K$_{2}$MgH$_{3}$F (010) surface (No. 71), 10.1 Å thick layer; DFT-r2SCAN; electron affinity χ 0.63 eV
Ca$_{2}$SnO$_{4}$ (100) surface (No. 55), 8.6 Å thick layer; DFT-HSE06; electron affinity χ 3.60 eV
Y$_{2}$O$_{3}$, slab model of the (001) surface, thickness ≈ 13 Å, Lu substituted for the outermost Y; DFT-PBEsol; electron affinity χ 1.83 eV
ordered Cd$_{0.25}$Zn$_{0.75}$Se$_{0.75}$Te$_{0.25}$ (11-20) surface (No. 156), 6.2 Å thick layer; HISS; electron affinity χ 3.31 eV
ordered BaS$_{0.2}$Se$_{0.8}$ (100) surface (No. 71), 9.2 Å thick layer; DFT-PBEsol; electron affinity χ 2.07 eV
Pb2SeO4F2 (C2/c), (001) surface, 8.3 Å film; DFT-HSE06; electron affinity χ 1.92 eV
InTeS (010) surface (No. 14), 10.4 Å thick layer; DFT-PBEsol; electron affinity χ 4.60 eV
BiGaO$_{3}$ (11-20) surface (No. 148), 10.3 Å thick layer; HISS; electron affinity χ 2.84 eV
HgGeSe (100) surface (No. 31), 9.7 Å thick layer; DFT-HSE06; electron affinity χ 4.12 eV
Cu$_{2}$CdIn$_{2}$Se$_{5}$ (010) surface (No. 8), 6.2 Å thick layer; N12; electron affinity χ 4.34 eV
NaHF$_{2}$ (001) surface (No. 58), 5.2 Å thick layer; DFT (LDA); electron affinity χ 1.75 eV
InAl$_{2}$As$_{3}$ (100) surface (No. 31), 8.2 Å thick layer; rev-vdW-DF2; electron affinity χ 3.95 eV
Ga$_{2}$NP (110) surface (No. 26), 15.2 Å thick layer; HISS; electron affinity χ 3.69 eV
Ca$_{2}$FeN$_{2}$ (001) surface (No. 12), 22.5 Å thick layer; DFT-HSE06 (remark: not the ground state; doubtful); electron affinity χ 1.31 eV
ordered PbS$_{0.5}$Se$_{0.5}$ (101) surface (No. 141), 10.7 Å thick layer; DFT (LDA); electron affinity χ 3.78 eV
orthorhombic perovskite YGaO$_{3}$ (100) surface, 8.3 Å thick layer; DFT-HSE06; electron affinity χ 2.92 eV
Ag4SbSe4 (C2/m), (110) surface, 7.4 Å film; DFT-r2SCAN; electron affinity χ 5.50 eV
MgAg$_{2}$SiTe$_{4}$ (100) surface (No. 121), 6.3 Å thick layer; TASK (remark: doubtful: the cells may differ in a second way, such as a distortion that only some of them made, so their differences needn't come from the stated change); electron affinity χ 2.80 eV
CBiO$_{3}$ (No. 166), 2D sheet, 2-layer-thick film; r2SCAN+rVV10; electron affinity χ 3.01 eV
SiSTe (No. 14), 2D sheet, 1 layer thick; r2SCAN+rVV10; electron affinity χ 3.44 eV
Y$_{2}$CI$_{2}$ (No. 166), 2D sheet, 2-layer-thick film; vdW-DF2; electron affinity χ 4.81 eV
CaPb$_{2}$Br$_{6}$, $\mathrm{V_{Pb}}^{0}$ center in a sheet, 27-atom simulation cell; N12; electron affinity χ 6.17 eV
Rb$_{2}$AgCl$_{7}$ (010) surface (No. 12), 6.9 Å thick layer; DFT-HSE06; electron affinity χ 5.79 eV
Cs$_{2}$PdBi$_{2}$ (010) surface (No. 63), 15.1 Å thick layer; HSE12; electron affinity χ 1.55 eV